Simulation summary

| Formula | System | Method | Remark | Result |
|---|---|---|---|---|
| Al0.25Ga0.75N(0001) with an overlayer of Al2O3 | mean line of the regular Al atoms inside the Al0.25Ga0.75N in a stack | PBEsol ΔSCF on HSE06 geometries | one small model of the interface; the glass has partly ordered | core-level Al 2p binding energy (from the valence band maximum of Al0.25Ga0.75N, calibrated to one measured line) 72.30 eV |
| bare Si(100), with buckled dimers (p(2×2)) | surface Si atom (bonded to 3 Si, and to P of the adsorbate; 0.5 Å below the adsorbate-free surface's top heavy atom) beside intact adsorbed PH3, coverage 0.85 per nm² | r2SCAN ΔSCF on r2SCAN+rVV10 geometries | its lab check passed, but had no case like this | core-level Si 2p3/2 binding energy (from the vacuum level of the adsorbate-free surface, calibrated to one measured line) 104.83 eV; core-level Si 2p3/2 binding-energy shift (relative to the substrate's own line) 0.59 eV; initial-state part of the Si 2p3/2 shift (relative to the substrate's own line) 0.46 eV; final-state (screening) part of the Si 2p3/2 shift (relative to the substrate's own line) 0.13 eV |
| gaseous HfF2(NH2) | name: amidodifluorohafnium | ωB97X-D3(BJ) | - | Hirshfeld charge on the Hf atom 0.74 e; Hirshfeld charge on each F atom -0.29 e; Hirshfeld charge on the amido ligand -0.15 e; Hirshfeld spin population on the Hf atom 0.96; Hirshfeld spin population on each F atom 0.01; Hirshfeld spin population on the amido ligand 0.02 |
| a 3-atom Ag cluster on Al(111) | lowest form found, unreacted with the surface | GGA-PBEsol | the same calculation in r2SCAN+rVV10 missed its lab check | binding energy per atom against isolated adatoms (positive if bound) 0.26 eV; energy to detach one atom as an isolated adatom 0.46 eV; energy per atom relative to the bulk metal 0.33 eV; binding energy per atom against free atoms (positive if bound) 2.76 eV |
| α-cristobalite SiO2(101) with single silanols (one OH per surface Si) at 4.9 per nm² | reaction O-Hf(NEtMe)3* + HCOOH → O-Hf(NEtMe)2(O2CH)* + HNEtMe (co-reactant's ligand exchange; following O-H* + Hf(NEtMe)4 → O-Hf(NEtMe)3* + HNEtMe; the grafted Hf is bonded to one O and one OH of the surface), 1.63 nm² cell | RPBE//r2SCAN+rVV10 | r2SCAN+rVV10 missed its lab check on barriers; a higher saddle may lie on the way; a lower path may exist; other bonds change too; the saddle may be that of another motion | reverse barrier (from the adsorbed products) 1.10 eV |
| amorphous InGaZnO4 (cooled at 270 K/ps) | O atom (bonded to 1 In, 1 Ga and 1 Zn; 3.24 Å from the defect) at interstitial H (charge -1; as H on metal; nearest metals Zn at 1.7 Å, In at 2.0 Å, Zn at 2.1 Å, Ga at 2.7 Å and Ga at 3.4 Å) | HSE06 on r2SCAN geometries | such values missed their lab check; a learned potential made the glass; usually not the lowest form at this charge | quadrupole coupling C_Q of ¹⁷O 5.08 MHz |
| amorphous HfO2 with 6.7 OH per nm² | reaction O-H* + HfI4 → O-HfI3* + HI at a full inhibitor layer of aniline (bound by aniline + OH* → C6H6N* + H2O; 4.2 per nm²), less one molecule per cell,, 1.19 nm² cell | optB88-vdW//r2SCAN+rVV10 | not checked against measurements; one patch of a glass that a learned potential made | transition-state energy (relative to the separated reactants) 0.26 eV; activation barrier (from the adsorbed state) 1.14 eV; shift of the transition-state energy by the inhibitor (inhibited less uninhibited surface, each at its best site) 2.24 eV; reaction energy (from the separated reactants to the adsorbed products) -0.42 eV; reaction energy (from the separated reactants to the separated products) -0.94 eV |
| clean TiN(100) | reaction [C2H6N]* + Ru(C6H6)(chd) → [C2H6N]Ru(C6H6)* + chd (Ru(C6H6)(chd) = (benzene)(1,3-cyclohexadiene)ruthenium) at a full inhibitor layer of bis(dimethylamino)dimethylsilane (bound by SiMe2(NMe2)2 → SiC4H12N* + C2H6N*; 1.1 per nm²), less one molecule per cell,, 1.78 nm² cell, gas at 10 Pa | transition-state theory on rev-vdW-DF2//r2SCAN+rVV10 | not checked against measurements; from a constrained structure, not a true saddle; its electronic state is in doubt; with estimated vibrations | log10 of the rate constant of the reaction from the adsorbed state in s⁻¹ (250 °C) -23.6 |